With HSE06, we obtain for Al substituting for Ge in PtNi3GeSi3 [R3] (1 in 4) (remark: doubtful: the average over energy may be far from the value at the Fermi level itself, and can even change the other way) a D(E) averaged from about 0.4 eV below to about 0.4 eV above E_F of 0.257 states/eV per atom.
With HSE06, we obtain for a (1 0 0)-oriented double perovskite Sr2CoOsO6 surface [I4/m] (8.2 Å thin film) a computed E_g of 0.0 eV.
Calculations on the (100) surface of BaScAu [P4/nmm] (14.5 Å film) with HSE12s+SOC yield a computed E_g of 0.0 eV.
With r2SCAN, we obtain for an atomically thin sheet of monoclinic TiMo4S8Se2 [Cm] (2 ML) (remark: doubtful) a work function φ of 5.8 eV.
Calculations on an oxygen atom occupying a carbon lattice site (site 2 of 4) in monoclinic NbTi5C6 [P2/m] (substituted fraction x = 1/24) with r2SCAN-L yield a D(E) averaged from about 0.4 eV below to about 0.4 eV above E_F of 0.240 states/eV per atom.
With PBEsol, we obtain for an iron atom occupying a copper lattice site (site 3 of 3) in orthorhombic Y4CoCu3 [Pmm2] (substituted fraction x = 1/12) a substitution energy E_sub of 0.8 eV.
Calculations on a (1 1 0)-oriented tetragonal Co5GaAl4 surface [P4/mmm] (8.0 Å thin film) with vdW-DF3-opt2 yield a work function φ of 5.1 eV.
With HSE06, we obtain for the (1 0 0) surface of orthorhombic barium zincate (BaZnO2) [Pna21] (9.5 Å thin film) a conduction band minimum below the vacuum level of 0.8 eV.
Calculations on neutral molybdenum on the hafnium site in tetragonal HfTiMoCu [P4mm] (32-atom cell, chemical potentials of the pure elements) with PBEsol yield an E_f of 0.6 eV.
Calculations on an atomically thin sheet of monoclinic In2HfSe3 [P21/m] (layer count 1) with N12 yield a conduction band minimum below the vacuum level of 3.3 eV.
Calculations on Gd2Au2Sn [P4/mbm] with SevenNet-0 (machine-learned potential) yield a volume per atom of 25 Å3/atom.
Calculations on a scandium atom occupying a barium lattice site in tetragonal barium peroxide [I4/mmm] (with 12.5% scandium) with r2SCAN+D3(BJ) yield a computed occupied-unoccupied gap of 1.340 eV.